Calculated properties

- Ga2SrAs2 (P2/m), hole transport: r2SCAN + SOC (remark: The undoped crystal's own electrons and holes change the coefficient by 10 μV/K or more up to 10¹⁹ per cm³ at 900 K, and the second set's often at heavier doping and lower temperature too. Those values hang on the gap, and on giving electrons and holes the same relaxation time. r2SCAN usually makes a gap too narrow. HSE06 gives these bands a gap of 0.83 eV) thermopower at 300 K for a doping level of 1e+18 cm⁻³ 408 μV/K, thermopower at 300 K for a doping level of 1e+19 cm⁻³ 220 μV/K, thermopower at 300 K for a doping level of 1e+20 cm⁻³ 76 μV/K
- VBa4N4 (P-1), hole transport: r2SCAN + SOC (remark: The undoped crystal's own electrons and holes change the coefficient by 10 μV/K or more up to 10¹⁹ per cm³ at 300 K, up to 10²⁰ at 600 K and up to 10²⁰ at 900 K, and the second set's often at heavier doping and lower temperature too. Those values, of which some even have their sign reversed, hang on the gap, and on giving electrons and holes the same relaxation time. r2SCAN usually makes a gap too narrow. HSE06 gives these bands a gap of 0.36 eV) thermopower at 300 K for a doping level of 1e+18 cm⁻³ 29 μV/K, thermopower at 300 K for a doping level of 1e+19 cm⁻³ 298 μV/K, thermopower at 300 K for a doping level of 1e+20 cm⁻³ 182 μV/K, thermopower at 300 K for a doping level of 1e+21 cm⁻³ 34 μV/K
- ScSr2O3F (P4/nmm), hole transport: r2SCAN + SOC thermopower at 300 K for a doping level of 1e+18 cm⁻³ 625 μV/K, thermopower at 300 K for a doping level of 1e+19 cm⁻³ 426 μV/K, thermopower at 300 K for a doping level of 1e+20 cm⁻³ 228 μV/K, thermopower at 300 K for a doping level of 1e+21 cm⁻³ 57 μV/K
- Bi2SeS2 (Immm), hole transport: HSE06 + SOC thermopower at 300 K for a doping level of 1e+18 cm⁻³ 385 μV/K, thermopower at 300 K for a doping level of 1e+19 cm⁻³ 204 μV/K, thermopower at 300 K for a doping level of 1e+20 cm⁻³ 101 μV/K, thermopower at 300 K for a doping level of 1e+21 cm⁻³ 40 μV/K
- Sb2AsSe2 (C2/m), hole transport: HSE06 + SOC thermopower at 300 K for a doping level of 1e+18 cm⁻³ 362 μV/K, thermopower at 300 K for a doping level of 1e+19 cm⁻³ 175 μV/K, thermopower at 300 K for a doping level of 1e+20 cm⁻³ 58 μV/K, thermopower at 300 K for a doping level of 1e+21 cm⁻³ 22 μV/K
- Al2InBiS6 (C2/c), CB electrons: r2SCAN + SOC thermopower at 300 K for a doping level of 1e+18 cm⁻³ -541 μV/K, thermopower at 300 K for a doping level of 1e+19 cm⁻³ -344 μV/K, thermopower at 300 K for a doping level of 1e+20 cm⁻³ -161 μV/K, thermopower at 300 K for a doping level of 1e+21 cm⁻³ -31 μV/K
- Sr6N2Te3 (I4/mmm), CB electrons: r2SCAN + SOC (remark: The undoped crystal's own electrons and holes change the coefficient by 10 μV/K or more up to 10¹⁸ per cm³ at 900 K, and the second set's often at heavier doping and lower temperature too. Those values hang on the gap, and on giving electrons and holes the same relaxation time. r2SCAN usually makes a gap too narrow. HSE06 gives these bands a gap of 1.59 eV) thermopower at 300 K for a doping level of 1e+18 cm⁻³ -508 μV/K, thermopower at 300 K for a doping level of 1e+19 cm⁻³ -313 μV/K, thermopower at 300 K for a doping level of 1e+20 cm⁻³ -137 μV/K, thermopower at 300 K for a doping level of 1e+21 cm⁻³ -25 μV/K
- CoPSe (Pbca), CB electrons: HSE06 + SOC thermopower at 300 K for a doping level of 1e+18 cm⁻³ -530 μV/K, thermopower at 300 K for a doping level of 1e+19 cm⁻³ -333 μV/K, thermopower at 300 K for a doping level of 1e+20 cm⁻³ -146 μV/K, thermopower at 300 K for a doping level of 1e+21 cm⁻³ -93 μV/K
- GaSr2GeN (P2_1/m), CB electrons: r2SCAN + SOC (remark: The undoped crystal's own electrons and holes change the coefficient by 10 μV/K or more up to 10¹⁸ per cm³ at 300 K, up to 10²⁰ at 600 K and up to 10²⁰ at 900 K, and the second set's often at heavier doping and lower temperature too. Those values, of which some even have their sign reversed, hang on the gap, and on giving electrons and holes the same relaxation time. r2SCAN usually makes a gap too narrow. HSE06 gives these bands a gap of 0.50 eV) thermopower at 300 K for a doping level of 1e+18 cm⁻³ -292 μV/K, thermopower at 300 K for a doping level of 1e+19 cm⁻³ -335 μV/K, thermopower at 300 K for a doping level of 1e+20 cm⁻³ -151 μV/K, thermopower at 300 K for a doping level of 1e+21 cm⁻³ -37 μV/K
- CaTe2F10 (C2/c), CB electrons: HSE06 + SOC thermopower at 300 K for a doping level of 1e+18 cm⁻³ -621 μV/K, thermopower at 300 K for a doping level of 1e+19 cm⁻³ -424 μV/K, thermopower at 300 K for a doping level of 1e+20 cm⁻³ -232 μV/K, thermopower at 300 K for a doping level of 1e+21 cm⁻³ -75 μV/K
- TiGa4O8 (C2/m), CB electrons: HSE06 + SOC thermopower at 300 K for a doping level of 1e+18 cm⁻³ -593 μV/K, thermopower at 300 K for a doping level of 1e+19 cm⁻³ -398 μV/K, thermopower at 300 K for a doping level of 1e+20 cm⁻³ -225 μV/K, thermopower at 300 K for a doping level of 1e+21 cm⁻³ -82 μV/K
- Ge2SiO6 (C2/c), CB electrons: r2SCAN + SOC thermopower at 300 K for a doping level of 1e+18 cm⁻³ -404 μV/K, thermopower at 300 K for a doping level of 1e+19 cm⁻³ -213 μV/K, thermopower at 300 K for a doping level of 1e+20 cm⁻³ -69 μV/K
- BiSrO3 (C2/m), CB electrons: HSE06 + SOC thermopower at 300 K for a doping level of 1e+18 cm⁻³ -358 μV/K, thermopower at 300 K for a doping level of 1e+19 cm⁻³ -173 μV/K, thermopower at 300 K for a doping level of 1e+20 cm⁻³ -68 μV/K
- BiAgCaF6 (P4_2nm), CB electrons: HSE06 + SOC (remark: The electrons are so heavy that they may hop rather than move in bands, which the calculation assumes) thermopower at 300 K for a doping level of 1e+18 cm⁻³ -751 μV/K, thermopower at 300 K for a doping level of 1e+19 cm⁻³ -553 μV/K, thermopower at 300 K for a doping level of 1e+20 cm⁻³ -355 μV/K, thermopower at 300 K for a doping level of 1e+21 cm⁻³ -163 μV/K
- Cs3N4H12F3 (I-43d), CB electrons: HSE06 + SOC thermopower at 300 K for a doping level of 1e+18 cm⁻³ -388 μV/K, thermopower at 300 K for a doping level of 1e+19 cm⁻³ -198 μV/K, thermopower at 300 K for a doping level of 1e+20 cm⁻³ -61 μV/K
- Bi2Sr4O (I4/mmm), hole transport: r2SCAN + SOC (remark: The undoped crystal's own electrons and holes change the coefficient by 10 μV/K or more up to 10¹⁸ per cm³ at 900 K, and the second set's often at heavier doping and lower temperature too. Those values hang on the gap, and on giving electrons and holes the same relaxation time. r2SCAN usually makes a gap too narrow. HSE06 gives these bands a gap of 0.86 eV) thermopower at 300 K for a doping level of 1e+18 cm⁻³ 387 μV/K, thermopower at 300 K for a doping level of 1e+19 cm⁻³ 210 μV/K, thermopower at 300 K for a doping level of 1e+20 cm⁻³ 84 μV/K, thermopower at 300 K for a doping level of 1e+21 cm⁻³ 15 μV/K
- Nb3Cr3C (Fd-3m), electrons: r2SCAN + SOC (remark: The undoped crystal's own electrons and holes change the coefficient by 10 μV/K or more up to 10²¹ per cm³ at 300 K, up to 10²¹ at 600 K and up to 10²¹ at 900 K, and the second set's often at heavier doping and lower temperature too. Those values hang on the overlap, and on giving electrons and holes the same relaxation time. r2SCAN can close a real gap. HSE06 gives these bands no gap) thermopower at 300 K for a doping level of 1e+18 cm⁻³ -9 μV/K, thermopower at 300 K for a doping level of 1e+19 cm⁻³ -9 μV/K, thermopower at 300 K for a doping level of 1e+20 cm⁻³ -16 μV/K, thermopower at 300 K for a doping level of 1e+21 cm⁻³ -40 μV/K
- Ba2Ca2BiSbO (I4mm), electrons: HSE06 + SOC thermopower at 300 K for a doping level of 1e+18 cm⁻³ -304 μV/K, thermopower at 300 K for a doping level of 1e+19 cm⁻³ -131 μV/K, thermopower at 300 K for a doping level of 1e+20 cm⁻³ -41 μV/K
- MgLa6Ge2S14 (P3), CB electrons: HSE06 + SOC thermopower at 300 K for a doping level of 1e+18 cm⁻³ -538 μV/K, thermopower at 300 K for a doping level of 1e+19 cm⁻³ -342 μV/K, thermopower at 300 K for a doping level of 1e+20 cm⁻³ -156 μV/K, thermopower at 300 K for a doping level of 1e+21 cm⁻³ -28 μV/K
- AgInTe2 (I-42d), electrons: r2SCAN + SOC (remark: The undoped crystal's own electrons and holes change the coefficient by 10 μV/K or more up to 10¹⁸ per cm³ at 900 K, and the second set's often at heavier doping and lower temperature too. Those values hang on the gap, and on giving electrons and holes the same relaxation time. r2SCAN usually makes a gap too narrow. HSE06 gives these bands a gap of 0.79 eV) thermopower at 300 K for a doping level of 1e+18 cm⁻³ -153 μV/K, thermopower at 300 K for a doping level of 1e+19 cm⁻³ -51 μV/K
- BaAl4Sb2O12 (I4/m), electrons: HSE06 + SOC thermopower at 300 K for a doping level of 1e+18 cm⁻³ -388 μV/K, thermopower at 300 K for a doping level of 1e+19 cm⁻³ -199 μV/K, thermopower at 300 K for a doping level of 1e+20 cm⁻³ -62 μV/K
- Ga2SrBa2As4 (C2/m), hole transport: HSE06 + SOC thermopower at 300 K for a doping level of 1e+18 cm⁻³ 499 μV/K, thermopower at 300 K for a doping level of 1e+19 cm⁻³ 303 μV/K, thermopower at 300 K for a doping level of 1e+20 cm⁻³ 129 μV/K, thermopower at 300 K for a doping level of 1e+21 cm⁻³ 40 μV/K
- PrTeCl (P4/nmm), holes: r2SCAN + SOC (remark: The undoped crystal's own electrons and holes change the coefficient by 10 μV/K or more up to 10¹⁸ per cm³ at 600 K and up to 10¹⁹ at 900 K, and the second set's often at heavier doping and lower temperature too. Those values hang on the gap, and on giving electrons and holes the same relaxation time. r2SCAN usually makes a gap too narrow. In the DFT code and without spin-orbit coupling, HSE06 gives these bands a gap of 1.01 eV) thermopower at 300 K for a doping level of 1e+18 cm⁻³ 401 μV/K, thermopower at 300 K for a doping level of 1e+19 cm⁻³ 214 μV/K, thermopower at 300 K for a doping level of 1e+20 cm⁻³ 88 μV/K, thermopower at 300 K for a doping level of 1e+21 cm⁻³ 22 μV/K
- TaS5 (P2_1/m), hole transport: HSE06 + SOC thermopower at 300 K for a doping level of 1e+18 cm⁻³ -7 μV/K, thermopower at 300 K for a doping level of 1e+19 cm⁻³ -7 μV/K, thermopower at 300 K for a doping level of 1e+20 cm⁻³ -7 μV/K, thermopower at 300 K for a doping level of 1e+21 cm⁻³ -9 μV/K